Hf3N6Ti2V (space group #156), neutral vacancy on the N sublattice (v_N) (site 4 of 6), simulation box of 48 atoms
functional: HSE
remark: doubtful: the cells may be in different spin or electronic states, so their differences needn't come from the stated change
mean density of states in a window of roughly ±0.4 eV centred on E_F: 0.278 states/eV per atom
net spin magnetization integrated over the cell: 6.67 μ_B

L10 CoPt (space group #123), Zr atom occupying a Co lattice site (Zr_Co), 1 out of 16
functional: HSE12s
mean density of states in a window of roughly ±0.4 eV centred on E_F: 0.297 states/eV per atom
spin polarization around the Fermi energy: -25.19 %
net spin magnetization integrated over the cell: 38.75 μ_B
highest spin magnetic moment among all atomic sites: 2.599 μ_B

SrCoRuGe2 (space group I-4m2), Ir substituting for Co, 1 in 5
functional: HSE
mean density of states in a window of roughly ±0.4 eV centred on E_F: 0.316 states/eV per atom

C5Nb2Si3 (space group #156), Sb atom occupying a Si lattice site (Sb_Si) (site 3 of 3), dopant: Sb, 16.7%
functional: HISS
mean density of states in a window of roughly ±0.4 eV centred on E_F: 0.200 states/eV per atom

ordered Sc2CS0.5Se0.5 (space group #187), N atom occupying a C lattice site (N_C), 1 out of 8
functional: GGA-PBEsol
mean density of states in a window of roughly ±0.4 eV centred on E_F: 0.176 states/eV per atom

NbS3SeW (space group #1)
functional: HSE06+D3(BJ)
mean density of states in a window of roughly ±0.4 eV centred on E_F: 0.284 states/eV per atom

Ge3LaTi (space group #194), neutral vacancy on the La sublattice (V_La), simulation box of 30 atoms
functional: r²SCAN
mean density of states in a window of roughly ±0.4 eV centred on E_F: 0.358 states/eV per atom

Ag2Al (space group #8), neutral vacancy on the Ag sublattice (V_Ag) (site 3 of 4), simulation box of 36 atoms
functional: OFR2
mean density of states in a window of roughly ±0.4 eV centred on E_F: 0.288 states/eV per atom

SnSi6C4Ge3 (space group Cm), neutral C vacancy (site 1 of 4), 42-atom cell
functional: r²SCAN
remark: doubtful: a label or description may not fit the structure that was computed
mean density of states in a window of roughly ±0.4 eV centred on E_F: 0.170 states/eV per atom

B4Co4MgSc (space group #123)
functional: DFT-LDA
mean density of states in a window of roughly ±0.4 eV centred on E_F: 0.418 states/eV per atom

NiSi (nickel monosilicide) (space group #59), C atom occupying a Si lattice site (C_Si), 1 out of 16
functional: GAM
remark: doubtful: it relaxed to a cell whose proportions differ from the given one's by over 8%
mean density of states in a window of roughly ±0.4 eV centred on E_F: 0.281 states/eV per atom

InRu2Zn11 (space group #5), dopants on mutually distant sites
functional: r2SCAN+D3(BJ)-ATM+SOC
mean density of states in a window of roughly ±0.4 eV centred on E_F: 0.357 states/eV per atom